{"compound": "bare 4H-SiC(11-20) surface", "system": "etch step CHF3(g) → CF2 (on 1 C and 1 Si) + F (on 1 Si) + H (on 1 C) (CHF3 breaking its C-F bond), 1.07 nm^2 surface supercell", "method": "r2SCAN+rVV10", "remark": "other bonds change too", "F-C distance at the transition state (a bond that the reaction breaks) [Å]": 1.86, "lower bound on the transition state's imaginary frequency [cm-1]": 519}
{"compound": "solid C9H27Ge3P (SMILES [CH3][Ge]([CH3])([CH3])[P]([Ge]([CH3])([CH3])[CH3])[Ge]([CH3])([CH3])[CH3])", "system": "molecular crystal, space group P21/c, 4 formula units per primitive cell, hypothetical packing copied from the Si analogue", "method": "rev-vdW-DF2", "remark": "this method missed its lab check on differences between like compounds; this functional's sublimation energies depend on the pseudopotentials", "sublimation enthalpy at 298 K [kJ/mol]": 88.5}
{"compound": "the aqueous cleavage of the Si-Si bond of Si(SiH3)(OH)2-SiH3 (a cluster model of silicon) by water", "system": "no further explicit waters, etchant at 1 mol/L, direct path with no adduct", "method": "ωB97M-V/C-PCM//B3LYP-D4", "remark": "this method missed its lab check", "Gibbs energy barrier at 25 °C (largest rise from the reactants or any minimum reached first) [kJ/mol]": 138.8, "log10 of the Eyring rate per bond in s⁻¹ (25 °C, in pure water)": -11.5}
{"compound": "a single Ga adatom on Pd(111)", "method": "transition-state theory on r2SCAN+rVV10 with PBEsol's prefactor", "remark": "this method missed its lab check on barriers; the slab's magnetism may be an artefact", "rate per path of hopping in the easiest direction (25 °C) [s⁻¹]": 2.5e+09, "rate per path of hopping in the easiest direction (100 °C) [s⁻¹]": 9.9e+09, "rate per path of hopping in the easiest direction (250 °C) [s⁻¹]": 4.8e+10, "rate per path of hopping in the easiest direction (400 °C) [s⁻¹]": 1.2e+11}
{"compound": "anatase TiO2", "system": "oxygen-site nitrogen (N(O)), net spin moment: 1 μB for charge +2, 0 μB for charge +1, metastable defect configuration for charge +2", "method": "HSE06 + one-dimensional multiphonon theory", "remark": "one charge is never the lowest (negative U); the host also self-traps holes; from an extrapolated curve; such values missed their lab check badly, and real capture can be far faster", "direct multiphonon capture cross-section at 300 K (hole capture at charge +1) [cm²]": 9.3e-19, "direct multiphonon capture cross-section at 150 K (hole capture at charge +1) [cm²]": 1.7e-19, "direct multiphonon capture cross-section at 450 K (hole capture at charge +1) [cm²]": 3.5e-18, "direct multiphonon capture coefficient at 300 K (hole capture at charge +1) [cm³/s]": 9e-12, "activation energy of the capture cross-section near 300 K (hole capture at charge +1) [eV]": 0.08}
{"compound": "hexagonal Ti", "space_group": "P63/mmc", "system": "P(i) diffusion, fast-diffusion direction, parallel to the (001) plane", "method": "PBEsol + harmonic transition-state theory on rescaled r2SCAN geometries and vibrations", "remark": "not checked against measurements; most of the impurity would be trapped at vacancies, so a measured diffusivity would be lower; reaching this path from the most stable site may cost more", "log10 of the diffusivity in m²/s (100 °C)": -12.0, "log10 of the diffusivity in m²/s (400 °C)": -9.2, "log10 of the diffusivity in m²/s (800 °C)": -7.9, "activation energy of diffusion (Arrhenius slope at 400 °C) [eV]": 0.48, "log10 of the diffusion prefactor D0 in m²/s (400 °C)": -5.6}
{"compound": "Si(100)-(2×1), with one H on each dimer atom", "system": "etch step (*Si)2(*SiH)Si• + SF4(g) → (*Si)2(*SiH)SiF + SF3(g) (the dangling bond taking F from SF4), 1.18 nm² cell", "method": "HSE06-D3(BJ)//r2SCAN+rVV10 with a CCSD(T) cluster correction", "remark": "not checked against measurements; its electronic state is in doubt", "reaction energy (from the separated reactants to the adsorbed products, before desorption) [eV]": -1.71}
{"compound": "zinc-blende GaP", "system": "vacancy-hydrogen pair (V(P)–H(i)), charge +1, spin 1/2, about Cs symmetry, nucleus: Ga with 4 P at 2.36 to 2.38 Å, 3.87 Å from the atom with the most spin, mean of 2 alike", "method": "DD-PBE0 on HSE06 geometries", "remark": "this charge is never the stable one", "net spin on the atom (in its Voronoi cell) [electrons]": 0.014}
{"compound": "β-Si3N4(0001) with 6.0 F and 6.0 NH per nm²", "system": "band of the N-H stretch of weakly hydrogen-bonded NH bonded to two Si (9 modes per cell), supercell cross-section 1.5 nm²", "method": "PBEsol", "remark": "not checked against measurements", "infrared intensity (per cell, field normal to the surface) [km/mol]": 160}
{"compound": "amorphous mixed oxide of indium, gallium and zinc in the atomic proportions 3:2:1", "system": "O atom (bonded to 4 In; 3.11 Å from the defect) at interstitial H (charge +1; as a hydroxyl; nearest metals In at 2.6 Å, In at 2.7 Å, In at 2.7 Å, Ga at 2.8 Å and In at 3.0 Å)", "method": "LAK on r2SCAN geometries", "remark": "such values missed their lab check; a learned potential made the glass", "quadrupole coupling C_Q of ¹⁷O [MHz]": -2.16}
{"compound": "isolated C adatom on Ag(100)", "method": "PBEsol", "remark": "not checked against measurements", "adsorption energy from the free atom (negative if bound) [eV]": -4.916}
{"compound": "amorphous In-Ga oxide (In:Ga = 2:1)", "system": "O atom (bonded to 3 In; 2.94 Å from the defect) at an O vacancy holding one H (charge +1; as H on metal; the missing O was bonded to 2 In and 1 Ga; nearest metals Ga at 1.9 Å, In at 2.1 Å, In at 2.4 Å, Ga at 3.0 Å and In at 3.1 Å)", "method": "LAK on r2SCAN geometries", "remark": "such values missed their lab check; a learned potential made the glass", "quadrupole coupling C_Q of ¹⁷O [MHz]": 5.86}
{"compound": "m-ZrO2", "system": "zirconium-site platinum (Pt(Zr)), charge -1, spin 1/2, about C1 symmetry, nucleus: O with 1 Pt at 2.15 Å and 3 Zr at 2.16 to 2.39 Å, 2.15 Å from the atom with the most spin", "method": "HSE06", "remark": "this charge is never the stable one", "isotropic ¹⁷O hyperfine coupling a [MHz]": -10.4, "axial ¹⁷O hyperfine coupling b (A∥ = a + 2b) [MHz]": -2.14, "quadrupole coupling eQVzz/h of ¹⁷O [MHz]": -4.12, "field-gradient asymmetry η": 0.14, "net spin on the atom (in its Voronoi cell) [electrons]": 0.010, "net s spin on the atom (in its PAW sphere) [electrons]": 0.001}
{"compound": "aqueous conversion of [TaO(C2H4NO2)2(OH)2]⁻ (pentagonal bipyramidal, singlet, ligand bound by 2 amine N and 2 carboxyl O) to [TaO(C2H4NO2)(C2H5NO2)(OH)3]⁻ (octahedral, singlet, ligand bound by 1 amine N and 1 carboxyl O, protonated at amine N)", "system": "balanced by liquid water; ligand, in any protonation state: glycinate", "method": "ωB97M-V/SMD//B3LYP-D4 with no outer waters", "remark": "not checked against measurements", "standard Gibbs energy change at 25 °C [kJ/mol]": 24.0}
{"compound": "Cu(110) (clean surface)", "system": "ordered monolayer of the carboxylic acid C13H26O2 (R-COOH → RCOO* + ½ H2, R = dodecyl), molecular coverage 4.46 nm⁻², 2 per periodic cell", "method": "r2SCAN+rVV10 on rev-vdW-DF2 geometries", "remark": "this kind of calculation missed its lab check; such changes were mostly too negative; a thicker slab binds a little more weakly", "change in work function on coating [eV]": -0.44}
{"compound": "(0001)-oriented α-Al2O3 with a hydroxylated surface, 15.3 bridge-bonded OH per nm²", "system": "reaction O-H* + Mn(iPr-amd)2 → O-Mn(iPr-amd)* + HiPr-amd (first ligand exchange; iPr-amd = N,N'-diisopropylacetamidinato), periodic surface cell, 1.37 nm²", "method": "rev-vdW-DF2//r2SCAN+rVV10", "remark": "r2SCAN+rVV10 missed its lab check on barriers", "overall barrier (largest rise from any state to a later one, desorption included) [eV]": 0.81}
{"compound": "reaction Ru(cymene)(tmm)* → Ru(cyclo[C(C(CH3)2)CHCHC(CH3)CHCH])(tmm)* + H* on Ru(0001) precovered with 7.5 NH per nm²", "system": "1.59 nm² cell, cymene: p-cymene, tmm: trimethylenemethane", "method": "optB88-vdW//rev-vdW-DF2", "remark": "the same calculation in rev-vdW-DF2 missed its lab check on clean surfaces' barriers; the layer has a lower arrangement that the search missed", "activation barrier from the adsorbed reactant [eV]": 1.23}
{"compound": "Bi solute at the Σ19 (116)/[1-10] symmetrical tilt grain boundary of bcc Mo", "system": "solute concentration at the boundary of 1 atom/0.61 nm²", "method": "r2SCAN", "remark": "only its sign was checked against measurements", "Rice-Wang change in the work of separation per solute atom (negative if embrittling) (solute left where the cleavage finds it) [eV]": -1.81, "change in the work of separation per area (solute left where the cleavage finds it) [J/m²]": -0.47}
{"compound": "Zn2SnO4", "space_group": "P4122", "system": "Ba on Sn's site", "method": "r2SCAN", "distance from the Ba atom to its nearest neighbour, O (charge +3) [Å]": 2.49, "displacement of the Ba atom from the lattice site (charge +3) [Å]": 1.13, "distance from the Ba atom to its nearest neighbour, O (charge +1) [Å]": 2.37, "displacement of the Ba atom from the lattice site (charge +1) [Å]": 1.58, "distance from the Ba atom to its nearest neighbour, O (charge -1) [Å]": 2.35, "displacement of the Ba atom from the lattice site (charge -1) [Å]": 0.51}
{"compound": "layered hexagonal GaN alloyed with Mg and Hf (8.33% and 8.33% of the cation sublattice, respectively), flat layers imposed", "system": "in-plane lattice fixed to that of wurtzite (0001) at 0% biaxial strain, one Ga40Mg4Hf4N48 special quasirandom structure", "method": "r2SCAN+rVV10", "remark": "not checked against measurements", "energy relative to the wurtzite film [meV per formula unit]": 439.2}
{"compound": "cubic Co(221) surface", "space_group": "Fm-3m", "system": "miscut from (111), without reconstruction", "method": "LDA on rescaled PBEsol geometries", "remark": "not checked against measurements", "work function [eV]": 5.0, "observed": "Co (fcc, Fm-3m): work function = 5 eV"}
{"compound": "gaseous GaCl2(hfac)", "system": "name: dichloro(hexafluoroacetylacetonato)gallium", "method": "ωB97M-V without VV10//ωB97X-D3(BJ)", "remark": "not checked against measurements", "mean static electronic polarizability [Å³]": 18.7}
{"compound": "amorphous mixed oxide of indium, gallium and zinc in the atomic proportions 4:1:1", "system": "metal with a share of the trapped electrons at an O vacancy holding one H (charge -1; with two electrons trapped on metals)", "method": "r2SCAN ΔSCF", "remark": "not checked against measurements; a learned potential made the glass; most sites may ionize in a larger cell; some sites aren't minima in HSE06; some sites include a lasting rearrangement of the glass; most sites are probably less stable than at charge +1", "scatter (1σ) of the core-level Ga 2p binding-energy shift (over 9 sites where that is Ga) [eV]": 0.21, "scatter (1σ) of the core-level In 3d binding-energy shift (over 33 sites where that is In) [eV]": 0.25}
{"compound": "a single B adatom on bare β-Mo2N(001)", "method": "transition-state theory on r2SCAN+rVV10 with rev-vdW-DF2's prefactor", "remark": "this method missed its lab check on barriers; the slab's magnetism may be an artefact", "rate per path of hopping in the easiest direction (25 °C) [s⁻¹]": 9.2e-31, "rate per path of hopping in the easiest direction (100 °C) [s⁻¹]": 4.3e-22, "rate per path of hopping in the easiest direction (250 °C) [s⁻¹]": 3.4e-12, "rate per path of hopping in the easiest direction (400 °C) [s⁻¹]": 1e-06}